Within HSE06-D3(BJ)//r²SCAN+rVV10, the reaction Zr(NMe2)4 → Zr(NMe2)3* + NMe2* (dissociative adsorption) on bare monoclinic ZrO2(-111) (1.33 nm² cell) (remark: r2SCAN+rVV10 missed its lab check on barriers; a higher saddle may lie on the way; a lower path may exist; other bonds change too; the saddle covers only a later part of the step) is found to have a ΔE‡ relative to the adsorbed reactants of 1.10 eV and a ΔE‡ relative to separated reactants of -2.87 eV. CH2CHCH2 on Si-precovered (11.5 nm⁻²) Ni-terminated δ-Ni2Si(100), b<a<c (1.05 nm² cell) was studied in optB88-vdW//rev-vdW-DF2 (remark: the same calculation in rev-vdW-DF2 missed its lab check on clean surfaces; the surface itself rearranges), where its ΔEf [CH4(g)/H2(g) reference] equals 1.27 eV and its ΔE_ads relative to the clean surface (positive = weaker adsorption) equals -0.68 eV.